harmonic transition-state theory on RPBE//rev-vdW-DF2 run on scission of surface-bound Ir(C2H4)Cl2 into surface-bound IrCl2 and C2H4 on Ir(111) finished: log10 of the forward rate constant in s⁻¹ (200 °C) = 8.1, log10 of the forward rate constant in s⁻¹ (300 °C) = 8.8, log10 of the forward rate constant in s⁻¹ (400 °C) = 9.4
LAK on r2SCAN geometries run on amorphous In-Ga-Zn oxide (In:Ga:Zn = 2:1:3), H atom (neighbours Zn at 1.54 Å (which has 3 O), In at 2.20 Å (5 O); nearest O at 2.34 and 2.42 Å) at an O vacancy holding one H (charge -1; as H on metal; the missing O was bonded to 1 In, 2 Ga and 1 Zn; nearest metals Ga at 1.3 Å, In at 1.7 Å, Zn at 2.7 Å, Ga at 3.1 Å and Zn at 3.3 Å) (remark: such values missed their lab check, which had only other elements; a learned potential made the glass; metals trap two of the electrons, and in HSE06 such forms are almost never as stable as charge +1) finished: quadrupole coupling C_Q of ²H = 0.070 MHz, field-gradient asymmetry η = 0.24
PBE0-D3(BJ) run on gaseous SiCl2 finished: Si-Cl distance = 2.08 Å
rev-vdW-DF2//r2SCAN+rVV10 run on TiN(111) with θ(O) = 1 at the next N sites and θ(H) = 1/3 on top of the O, WF6 adsorbed, cell footprint 0.93 nm² (remark: not checked against measurements; crowded by its periodic images; the adsorbed molecule is an ion) finished: molecular adsorption energy (negative if bound) = -0.76 eV
transition-state theory on r2SCAN+rVV10 run on amorphous InGaZnO4 with 6.9 OH/nm², reaction Ru(tmm)(CO)3 → Ru(tmm)(CO)2* + CO (Ru(tmm)(CO)3 = tricarbonyl(trimethylenemethane)ruthenium) at a full inhibitor layer of (dimethylamino)trimethylsilane (bound by SiMe3(NMe2) + H* → SiC3H9* + C2H7N; 3.4 per nm²), lateral cell area 1.16 nm², under 10 Pa of gas (remark: not checked against measurements; a structure isn't fully relaxed; from a constrained structure, not a true saddle; one patch of a glass that a learned potential made; the slab has a lower form; with estimated vibrations) finished: log10 of the prefactor of the reaction from the adsorbed state in s⁻¹ (250 °C) = 13.1, log10 of the rate constant of the reaction from the adsorbed state in s⁻¹ (250 °C) = -22.6
rev-vdW-DF2 on r2SCAN+rVV10 geometries run on fluorine-doped silicate glass (SiOF) with 7 at% F (Si36F8O68 supercell), one H2 molecule, one amorphous cell, at its Si11O11 ring bottleneck, nearest atom 2.19 Å from the center in the gas-free matrix, minimum penetrant–matrix distance H–O 2.29 Å (remark: not checked against measurements; the glass is a bond-switching model) finished: barrier to permeation (highest point of the easiest path through the glass, relative to the free gas) = 0.22 eV, barrier to diffusion (highest point of the easiest path through the glass, relative to the lowest site) = 0.36 eV
rev-vdW-DF2 run on C6H6 adsorbed on O-precovered Mo(110) with 8.0 O atoms per nm², 1.12 nm² of surface per periodic cell (remark: the layer rearranges into a higher form than its reference, and a lower one may exist) finished: shortest bond from adsorbate C to surface Mo = 2.23 Å, longest C-C bond length within the adsorbate = 1.47 Å
rev-vdW-DF2 run on loss of one H atom from adsorbed N(CH3)3 to the Cu(111) surface, leaving CH3N(CH2)CH3* and H* (remark: not checked against measurements) finished: reaction energy (each species adsorbed separately) = 0.75 eV
PBEsol with a finer k-mesh on r2SCAN+rVV10 geometries run on a shorted capacitor of polar (Pca21) Hf0.5Zr0.5O2 (111) between Ru(0001) electrodes, 6 cation planes thick, ordered alloy, hcp Ru strained to fit the film, abrupt single-domain model, polarization counted from cubic fluorite, with 1/2 N added for each outermost cation at its top interface, polarized away from the top interface (remark: the same calculation in HSE06 missed its lab check) finished: electron barrier (interface that the polarization points away from) = 1.83 eV, electron barrier (interface that the polarization points toward) = 1.75 eV, hole barrier (interface that the polarization points away from) = 2.18 eV, hole barrier (interface that the polarization points toward) = 2.26 eV
RPBE on r2SCAN+rVV10 geometries run on capacitor at V = 0 (film: wurtzite Al0.67Sc0.33N (0001), both electrodes: TiN (111) with Ti termination), 8 cation planes thick, ordered alloy with zigzag chains of the rarer cation, rock-salt TiN strained to fit the film, abrupt single-domain model, with 1 N added for each outermost cation at its top interface (remark: not checked against measurements; the electrode is strained by up to 5.6%; an electrode reconstructed; such voltages were far off in lab checks, mostly with the wrong sign) finished: built-in voltage (top electron barrier minus bottom, at zero displacement field) = 0.83 V
PBEsol on HSE06 geometries run on orthorhombic Si2N2O (disilicon dinitride oxide) (Cmc2_1, #36), carbon on the nitrogen site next to carbon on the nitrogen site (C_N–C_N), charge +1, spin 1/2, about C1 symmetry, nucleus: Si with 1 O at 1.59 Å, 1 N at 1.70 Å and 2 C at 1.82 to 1.84 Å, 1.82 Å from the atom with the most spin (remark: this charge is never the stable one; the isotropic part lacks core polarization) finished: isotropic ²⁹Si hyperfine coupling a = 9.57 MHz, axial ²⁹Si hyperfine coupling b (A∥ = a + 2b) = -1.43 MHz
HISS run on host Al-O bond close to the interface of an amorphous Al2O3 film on amorphous InGa3Zn2O8, 0.1 Å into the amorphous InGa3Zn2O8 from interface 1, total charge 0, reaction: among the atoms of Al-O + H2, a step that breaks In-O and H-H and forms In-H, Zn-O and O-H (remark: one path at one site in one model; not checked against measurements) finished: reaction energy (final less initial state) = 0.94 eV